Calculated properties

Sr on Zr's site next to a vacancy of O in monoclinic ZrO2 (P21/c) (charge +1, spin 1/2, on the O site with 3 Zr at a mean 2.09 Å, about C1 symmetry) was studied in r²SCAN on HSE06 geometries (remark: this charge is never the stable one), where its total spin population on the O atoms equals 1.03 electrons, its total spin population on the Sr atoms equals 0.01 electrons and its total spin population on the Zr atoms equals -0.04 electrons. An In atom (neighbours O at 2.09, 2.14, 2.18, 2.23 and 2.24 Å; nearest metal Zn at 2.96 Å; 5.12 Å from the defect) at an O vacancy with one H 3.5 Å away (charge 0; as H on metal; the missing O was bonded to 1 Ga and 3 Zn; the metals nearest to the vacant site are Zn at 1.6 Å, Zn at 2.0 Å, Zn at 2.0 Å, Zn at 2.2 Å and Zn at 3.2 Å) in amorphous multicomponent oxide with In, Ga and Zn cations in a mole ratio of 2:1:3 was studied in r2SCAN (remark: not checked against measurements; a learned potential made the glass; this method's Ga and In couplings were 30 to 70% too small in two measured radicals; the isotropic part lacks core polarization; this form is never the stable one in HSE06), where its ¹¹⁵In hyperfine tensor average (A$_{xx}$ + A$_{yy}$ + A$_{zz}$)/3 equals 108 MHz, its ¹¹⁵In hyperfine coupling tensor principal component (smallest in magnitude) equals 107 MHz, its ¹¹⁵In hyperfine coupling tensor principal component (intermediate in magnitude) equals 107 MHz and its principal value of A(¹¹⁵In) with the largest magnitude equals 111 MHz. Within ωB97M-V//ωB97X-D3(BJ), the product complex of the gas-phase silylation SnCl2 + SiHCl3 → Sn(SiCl3)Cl + HCl (singlet) (remark: not checked against measurements) is found to have a H(298 K) − ΣH(free reactants, 298 K) of 86.5 kJ/mol. Within r2SCAN, an In atom (bonded to 5 O; 3.85 Å from the defect) at interstitial H (charge -1; as H on metal; nearest metals Ga at 1.6 Å, Ga at 2.9 Å, In at 3.0 Å, Zn at 3.5 Å and Ga at 3.5 Å) in amorphous multicomponent oxide with In, Ga and Zn cations in a mole ratio of 3:2:1 (remark: such values missed their lab check, which had only other elements; a learned potential made the glass; usually not the lowest form at this charge) is found to have a ¹¹⁵In NMR quadrupolar coupling parameter C_Q of -260 MHz and an asymmetry parameter of the nuclear quadrupole interaction of 0.63.